Q: What does ωB97M-V//ωB97X-D3(BJ) give for gaseous MoOCl(NH2) (name: amidochlorooxomolybdenum) (remark: not checked against measurements; a ground state's spin is unsure)?
A: The vertical ionization energy is 8.56 eV, the IP_ad is 8.16 eV, the electron affinity (vertical) is 1.33 eV and the EA_ad is 1.57 eV.

Q: What does r²SCAN give for an In atom (bonded to 5 O; 2.60 Å from the defect) at interstitial H (charge +1; as a hydroxyl; nearest metals In at 2.6 Å, In at 2.6 Å, In at 2.7 Å, Ga at 2.8 Å and Ga at 2.8 Å) in low-density a-InGaZnO$_{4}$ (ρ = 5.53 g/cm³) (remark: such values missed their lab check, which had only other elements; a learned potential made the glass; includes a lasting rearrangement of the glass)?
A: The C_Q(¹¹⁵In) is 251 MHz and the EFG asymmetry parameter η is 0.71.

Q: What does DD-r2SCAN give for F on O's site next to a vacancy of O in α-quartz SiO2 [P3221] (in its lowest form at each charge) (remark: the supercell may bias an open shell's anisotropy; not checked against measurements)?
A: The slope of the defect formation energy versus biaxial strain in the (001) plane (tensile positive) for charge state 0 is -7 meV/%, the dE_f/dε for uniaxial stress ∥ [100] (ε > 0 in tension, q = 0, min. over orientations) is -23 meV/% and the rate of change of the formation energy with uniaxial-stress tensile strain along [100], q = 0, highest value over orientations is 31 meV/%.

Task: estimate the RPBE//r2SCAN+rVV10 result for the removal of one surface atom as NH3(g) on GaN(0001) with 75% of the surface Ga atoms terminated by OH and 25% by H$_{2}$O, after adsorption of 1.0 HCl/nm² (1.05 nm² cell) (remark: not checked against measurements; an upper bound; the polar slab has an unscreened field; the starting surface has a lower form).
Answer: E$_{rem}$, lowest value among the sites found, any ligands sourced from the surface 0.66 eV

Q: What does rev-vdW-DF2//r2SCAN+rVV10 give for the etch step *CoCl + *Cl → CoCl2(g) (the Co is an adatom, and takes Cl from the terrace) on Co(0001) with a terrace Cl density of 1.2 per nm² (0.84 nm² cell) (remark: not checked against measurements)?
A: The ΔE to the adsorbed final state, prior to desorption is 0.07 eV.

Task: estimate the PW6B95-D3(BJ)//ωB97X-D3(BJ) result for the reactant complex of the gas-phase protolysis PtCl2(CO)2 + CH3OH → Pt(CH3O)Cl(CO)2 + HCl (singlet) (remark: not checked against measurements).
Answer: H(298 K) − ΣH(free reactants, 298 K) -22.8 kJ mol⁻¹

Task: estimate the PBEsol result for L12-ordered Au$_{3}$Cu (r2SCAN structure).
Answer: resistivity–mean free path product, constant-λ approximation 10.7 ×10⁻¹⁶ Ω m²

Q: What does PBEsol on r2SCAN geometries give for Pd diffusion via vacancies in titanium disilicide [Fddd, #70] (on Si's site, paired with a vacancy of Si, axes a < b < c) (remark: not checked against measurements; an upper bound; activation energies built on it missed their lab check)?
A: The migration energy in the (001) plane is 1.15 eV, the upper bound on the barrier to 3D long-range migration, E$_{m}$ is 1.21 eV and the maximum saddle-point energy of the dopant-moving jumps, with the lowest dopant–vacancy pair as zero is 1.00 eV.

Task: estimate the r2SCAN+rVV10 on rescaled rev-vdW-DF2 geometries result for one B atom filling a single Co vacancy 0.2 Å beneath the Al/Co-terminated (110) facet of CoAl (remark: the same calculation in rev-vdW-DF2 missed its lab check on pure metals; the slab may have a lower magnetic state).
Answer: substitution energy ΔE$_{sub}$ (B source: BH$_{3}$ gas minus 3/2 H$_{2}$, Co sink: bulk ferromagnetic Co) 0.36 eV

Task: estimate the r2SCAN+rVV10 result for paired Y_Hf and V_O at the 180° DW on (010) in o-Hf$_{0.5}$Zr$_{0.5}$O$_{2}$ (Pca2_1) (with the tetragonal pattern reversed and the polar layers in register, which is locally Pbca, cations ordered in planes that alternate along c, charge +1, defect at (0, 0, 0) and (-0.25, -0.25, -0.25) of the non-polar parent's cell, 3-fold O site, one defect per 53 Å² of wall) (remark: not checked against measurements; uncorrected for its images' field, which can attract the wall).
Answer: E$_{b}$ to the domain wall (positive if attractive) -0.013 eV and absolute value of the defect energy difference between the two domains 0.750 eV

Task: estimate the scalar-relativistic MP2 result for an isolated neutral Cd–Ta atom pair (lowest electronic state found, relative to the separate atoms) (remark: not checked against measurements; lacks spin-orbit coupling, which matters here).
Answer: E$_{int}$ at R = 1.1 Å 162.4 eV, E$_{int}$ at R = 1.2 Å 105.1 eV, E$_{int}$ at R = 1.3 Å 68.90 eV, E$_{int}$ at R = 1.4 Å 45.56 eV, E$_{int}$ at R = 1.5 Å 30.40 eV and E$_{int}$ at R = 1.6 Å 20.46 eV

Task: estimate the r2SCAN + harmonic transition-state theory result for a Si dangling bond (backed by three Si, a centre of the Pb family) near the interface of Si(001) with a nitrided SiO$_{2}$ layer (1.0 Å into the Si from interface 1, total charge 0, reaction: Si• + H2 → Si-H + H) (remark: one path at one site in one model; the released atom ends up bonded, not free; only H's modes are counted; no tunnelling; the same calculation in HSE06 missed its lab check).
Answer: forward kinetic isotope effect, k$_{H}$/k$_{D}$, at 125 °C 4.0, forward kinetic isotope effect, k$_{H}$/k$_{D}$, at 400 °C 2.5, hydrogen-to-deuterium isotope effect on the backward reaction rate at 125 °C 3.5 and hydrogen-to-deuterium isotope effect on the backward reaction rate at 400 °C 2.1

Q: What does HSE06 give for defect complex of an oxygen vacancy and an added nitrogen atom near the a-SiO$_{2}$/a-InGaZnO$_{4}$ heterointerface (1.2 Å into the amorphous InGaZnO4 from interface 2) (remark: one site in one model)?
A: The M$_{tot}$ (spin) for charge state 0 is 1 μB, the distance from the N atom to its nearest bonded neighbor, In, in the 0 charge state is 2.137 Å, the IAO atomic charge of N for the defect in charge state 0 is -0.65 e and the largest atomic Hirshfeld spin population, on N, charge state 0 is 0.85 μB.

Q: What does transition-state theory on rev-vdW-DF2//r2SCAN+rVV10 give for the reaction O-H* + AlMe2(OiPr) → O-AlMe(OiPr)* + CH4 (AlMe2(OiPr) = isopropoxodimethylaluminium) at a full inhibitor layer of acetylacetone (enol) (bound by Hacac + OH* → C5H7O2* + H2O; 3.6 per nm²) on amorphous Al$_{2}$O$_{3}$ with 7.2 OH/nm² (1.11 nm² cell, gas at 10 Pa) (remark: not checked against measurements; one patch of a glass that a learned potential made; the slab has a lower form; with estimated vibrations)?
A: The Arrhenius E$_{a}$ of the reaction from the adsorbed state at 250 °C is 1.61 eV, the log10 of the first-order rate constant for reaction of the adsorbed species, in s⁻¹, at 250 °C is -2.5, the log10 of the reverse rate constant in s⁻¹ at 250 °C is -4.6 and the log10 of the reaction probability per surface collision at 250 °C is -10.5.

Q: What does RPBE give for Ge diffusion along the Σ5(310)[001] STGB in fcc Au (remark: the same calculation in r2SCAN missed its lab check)?
A: The relative stability of substitutional Ge (energy above the lowest-energy Ge state there) is 0.00 eV and the relative energy of the substitutional Ge–vacancy pair on Au sites, referenced to the most stable Ge state there is 0.15 eV.

Task: estimate the HSE06-D3(BJ)//r2SCAN+rVV10 result for the reaction N-H* + SiMe2(NMe2)2 → N-SiMe2(NMe2)* + HNMe2 (first ligand exchange) on β-Si3N4(0001) with 6.0 NH2 and 6.0 NH per nm² (1.50 nm² cell) (remark: not checked against measurements).
Answer: E$_{ads}$ before reaction (negative = bound) -0.66 eV, reaction energy from separated reactants to separated products -0.52 eV, energy of the separated products relative to the separated reactants, at the best site found -0.58 eV, reaction energy from separated reactants to adsorbed products, before desorption -0.87 eV and desorption energy of the gas-phase product 0.35 eV

Q: What does HSE06 + Boltzmann transport with a constant mean free path give for As$_{2}$BaCu$_{6}$ [P4/mmm, #123] (r2SCAN structure) (remark: not checked against measurements)?
A: The orbital contribution to the transverse MR ratio (3-axis avg., B·λ = 100 T·nm) is 0.56 %, the orbital contribution to the transverse MR ratio (3-axis avg., B·λ = 1000 T·nm) is 23 %, the longitudinal Lorentz-force magnetoresistance Δρ/ρ$_{0}$ (three-axis mean, B × mean free path = 100 T nm) is 0.095 % and the longitudinal Lorentz-force magnetoresistance Δρ/ρ$_{0}$ (three-axis mean, B × mean free path = 1000 T nm) is 2.4 %.

Task: estimate the r2SCAN with HSE06 band edges result for a Gd-on-Hf substitution (GdHf) in tetragonal hafnium dioxide (with the pure elements as reservoirs) (remark: the guest's 4f shell is frozen; not checked against measurements).
Answer: defect formation energy with E$_{F}$ halfway between the VBM and CBM 0.69 eV and thermodynamically stable charge state at E$_{F}$ = E$_{VBM}$ + E$_{g}$/2 -1 e

Q: What does ωB97X-D3(BJ) give for gaseous MoH2F2⁻ (quartet, anion of: difluorodihydridomolybdenum) (remark: a ground state's spin is unsure)?
A: The Hirshfeld partial charge on molybdenum is 0.28 e, the Hirshfeld atomic charge of each H is -0.22 e, the Hirshfeld atomic charge of each F is -0.42 e, the Hirshfeld spin density on Mo is 2.72, the per-atom H Hirshfeld spin population is 0.04 and the per-atom F Hirshfeld spin population is 0.10.

Task: estimate the RPBE//rev-vdW-DF2 result for the reaction CNH* → CN* + H* on Si-terminated tetragonal WSi2(112) (remark: the surface itself rearranges).
Answer: transition-state energy relative to the adsorbed reactant 0.80 eV

Task: estimate the LAK on r2SCAN geometries result for an O atom (bonded to 3 In; 3.05 Å from the defect) at interstitial H (charge -1; as a hydroxyl; nearest metals In at 2.7 Å, In at 2.8 Å, In at 2.9 Å, In at 3.0 Å and In at 3.1 Å) in am-In$_{2}$O$_{3}$ (remark: such values missed their lab check; a learned potential made the glass; it may ionize in a larger cell; metals trap two of the electrons, and in HSE06 such forms are almost never as stable as charge +1).
Answer: ¹⁷O quadrupolar coupling constant C_Q 5.22 MHz

Q: What does optB88-vdW//rev-vdW-DF2 give for *CH$_{3}$CH(CH$_{2}$)CH$_{3}$ → *CH$_{3}$C(CH$_{2}$)CH$_{3}$ + *H on the Al/Sc-terminated Al$_{3}$Sc(111) facet (remark: the same calculation in rev-vdW-DF2 missed its lab check)?
A: The transition-state energy relative to the adsorbed reactant is 0.65 eV.

Task: estimate the RPBE//rev-vdW-DF2 result for Al(C$_{2}$H$_{5}$)F$_{2}$(a) → Al(C$_{2}$H$_{5}$)F(a) + F(a) on the Al-terminated (100) face of RuAl.
Answer: transition-state energy relative to the adsorbed reactant 0.93 eV and E$_{TS}$ relative to the gas-phase reactant -0.77 eV

Q: What does r2SCAN on r2SCAN+rVV10 geometries give for a Cl atom (in Cl3Ga; bonded to Ga; one of 2 alike) of reacted GaCl3 (inserted into a surface Si-Si bond) on 2×1-reconstructed Si(100) slab with both atoms of every dimer singly H-terminated (coverage 0.85 per nm²) (remark: other products may be lower)?
A: The Q$_{Bader}$ of Cl (ground state) is -0.58 e, the Bader charge on Cl in the core-hole state, including the charge of the hole is 0.10 e and the extra electrons in the adsorbate's Bader volumes with the core hole relative to the ground state (overestimate of charge transfer) is 0.38.

Q: What does ωB97M-V//ωB97X-D3(BJ) give for O⁺ elimination from SO$_{2}$H$_{2}$⁺ in vacuum to yield S(O)H$_{2}$ (remark: not checked against measurements; the ion is at best metastable)?
A: The dissociation energy D_0 is 6.41 eV.

Q: What does ωB97M-V//ωB97X-D3(BJ) give for the gas-phase reaction Ag(NH$_{3}$)⁺ → Ag + NH$_{3}$⁺ (remark: not checked against measurements)?
A: The dissociation energy D_0 is 4.70 eV.

Q: What does transition-state theory on r2SCAN+rVV10 give for the reaction H2 → H* + H* (on the surface's metal atoms) on Cu(100), with half a layer of Cl in fourfold hollows (c(2×2)) (1.01 nm² cell, gas at 10 Pa) (remark: this method missed its lab check on barriers; assumes that the H is carried off; with estimated vibrations)?
A: The base-10 logarithm of the per-site net rate in s⁻¹ at 150 °C, assuming no competing reactions is -15.5, the base-10 logarithm of the per-site net rate in s⁻¹ at 250 °C, assuming no competing reactions is -12.1, the base-10 logarithm of the per-site net rate in s⁻¹ at 350 °C, assuming no competing reactions is -9.7 and the base-10 logarithm of the per-site net rate in s⁻¹ at 450 °C, assuming no competing reactions is -8.0.

Q: What does B3LYP-D4/C-PCM give for the first transition state in the aqueous cleavage of the Ga-N bond of Ga(OH)2(H2O)-NH2 (a cluster model of GaN) by H3PO4 (3 further explicit waters, etchant at 1 mol/L, a path on which the metal first binds the new group; at this point: Ga-O forms and 2 H transfers)?
A: The distance between the central Ga and the leaving N is 2.031 Å, the abs(ν$_{imag}$) is 89 cm⁻¹, the incipient Ga–O bond length is 2.636 Å and the angle between the incoming and leaving groups at the reaction center is 175 degrees.

Task: estimate the HSE06 ΔSCF on r2SCAN geometries result for the F-vacancy pair (FO–VLa) in A-lanthanum(III) oxide (charge -2, on the O site with 4 La at 2.37 to 2.45 Å, atom: O with 3 La at 2.28 to 2.32 Å, 2.5 Å from the defect) (remark: such values missed their lab check).
Answer: ΔE$_{B}$(O 1s) relative to the same site in the perfect lattice -0.64 eV and O 1s core-level binding energy shift relative to the average over O sites in the perfect crystal -0.51 eV

Q: What does rev-vdW-DF2 give for a bilayer of WSSe (Se-W-S from the bottom) on WSe2 in AbA AbA stacking (sites lettered from the bottom, anions in capitals, strained to a common lattice) (remark: not checked against measurements)?
A: The potential step ΔV (upper minus lower vacuum) is -705.8 mV.

Q: What does LAK ΔSCF on r2SCAN geometries give for the O atom (of those within 4 Å) whose 1s level changes most at an O vacancy holding one H (charge +1) in amorphous In-Zn mixed oxide with a molar In-to-Zn ratio of 1:2 (remark: not checked against measurements; a learned potential made the glass; without the cell's charged background, about 0.2 eV higher per unit of positive charge; some sites include a lasting rearrangement of the glass)?
A: The mean shift in O 1s core-electron binding energy (ΔCEBE) across 6 sites, measured from the oxygen average in the defect-free film is 0.12 eV, the O 1s BE shift vs. the defect-free film's O mean (lowest of 6 sites) is -0.16 eV and the highest of 6 site-resolved oxygen 1s binding-energy shifts, with the oxygen mean in the defect-free film taken as zero is 0.38 eV.

Task: estimate the ωB97M-V//ωB97X-D3(BJ) result for the gas-phase DEA channel Ta(OH)$_{3}$ + e⁻ → Ta(OH)$_{2}$ + OH⁻ (remark: not checked against measurements; a ground state's spin is unsure).
Answer: thermochemical threshold E$_{th}$(0 K) 3.52 eV